Calculated properties

When Bi replacing Al in corundum (Al₂O₃) (charge +2, no free-carrier scattering, 1e20 defects/cm³) is calculated with r²SCAN + T-matrix and Boltzmann transport (remark: this method missed its lab check on dopants that give free carriers), the average defect scattering rate of 2 THz phonons from mass contrast alone is 6.3 ns⁻¹, the average defect scattering rate of 3 THz phonons from mass contrast alone is 130 ns⁻¹, the average defect scattering rate of 4 THz phonons from mass contrast alone is 520 ns⁻¹, the average defect scattering rate of 6 THz phonons from mass contrast alone is 78 ns⁻¹, the average defect scattering rate of 8 THz phonons from mass contrast alone is 69 ns⁻¹ and the average defect scattering rate of 12 THz phonons from mass contrast alone is 43 ns⁻¹.